{"compound": "GeTe2 (germanium ditelluride)", "space_group": "P2_1/c", "method": "rev-vdW-DF2", "mean atomic volume [Å3/atom]": 32}